Computed values

Calculations on the gas-phase conversion of ZrCl2I2 to ZrClI3 via protonolysis by HI with release of HCl with ωB97X-D3(BJ) yield a length of the first reactant's zirconium–chlorine bond undergoing reaction of 2.31 angstrom, a Mayer bond order of the reacting Zr-Cl bond in the first reactant of 1.14, a net charge on the Zr atom in reactant 1 by Hirshfeld partitioning of 0.48 e, a H–I interatomic distance for the bond undergoing reaction in the second reactant of 1.61 angstrom and a H-I Mayer BO (reacting bond, reactant 2) of 0.99.

With ωB97X-D3(BJ), we obtain for the bimolecular gas-phase insertion step GeH2 + ZrCl4 → Zr(GeH2Cl)Cl3 (remark: the bond is only partly broken in the product) an interatomic distance of the former Zr–Cl bond in the product of 2.59 angstrom, a Mayer bond order of the broken Zr-Cl bond in the product of 0.53, a new Zr–Ge bond length in the product of 2.68 angstrom, a Zr–Ge Mayer bond order in the product (new bond) of 0.75, a new Ge–Cl bond length in the product of 2.33 angstrom and a Ge–Cl Mayer bond order in the product (new bond) of 0.67.

With ωB97X-D3(BJ), we obtain for the reactant-complex minimum on the gas-phase potential energy surface for the protolysis ZrCl4 + HN(CH3)2 → Zr(N(CH3)2)Cl3 + HCl (spin multiplicity 1) a length of the Zr–Cl bond that is cleaved in the reaction of 2.35 angstrom, a zirconium-chlorine bond order from Mayer analysis for the bond that the reaction breaks of 1.03, a length of the H–N bond that is cleaved in the reaction of 1.02 angstrom, a hydrogen-nitrogen bond order from Mayer analysis for the bond that the reaction breaks of 0.94, a Zr–N separation for the bond created by the reaction of 2.43 angstrom and a Mayer bond order (MBO) of the Zr–N bond created during the reaction of 0.36.